First-principles data

PBEsol on HSE06 geometries run on monoclinic ZrO₂, C_O–Cl_O center, charge 0, spin 1/2, on the O site with 4 Zr at a mean 2.21 Å and the O site with 3 Zr at a mean 2.09 Å, about C1 symmetry, nucleus: Zr with 5 O at 2.06 to 2.26 Å, 1 C at 2.31 Å and 1 Cl at 2.43 Å, 2.31 Å from the atom with the most spin (remark: this charge is never the stable one; the isotropic part lacks core polarization) finished: ⁹¹Zr dipolar hyperfine term T (A∥ = a_iso + 2T) = -3.82 MHz